Q: What does one-shot HSE06 on r2SCAN+rVV10 orbitals and geometries give for a free-standing (001) film of 6 cation layers cut from polar orthorhombic (Pca21) HfO2 (polar axis c, 1×2 cell, with 2 × (OH⁻ added on the positive face and H⁺ added on the negative face), doped with 1 Nb for Hf and 1 N for O per 52 Å² cell, dopants in the outermost cation layer at the polarization's negative face) (remark: the same calculation in r2SCAN+rVV10 missed its lab check)?
A: The E_seg, energy with the dopant at the segregated site minus that with it at the film center is -1.339 eV per Nb.